Within PBEsol ΔSCF on r2SCAN+rVV10 geometries, a surface W atom (bonded to H and 10 W, and to C of the adsorbate; level with the adsorbate-free surface's top heavy atom; one of 2 alike) beside reacted SiMe2(NMe2)2 (split into C5H15N2Si (on W) and CH3 (on W)) on bare W(110) (coverage 0.88 per nm²) (remark: its lab check passed, but had no case like this; other products may be lower) is found to have a BE(W 4f7/2) relative to the Fermi edge with single-line experimental calibration of 31.22 eV and a W 4f7/2 CLS relative to the substrate component of -0.17 eV.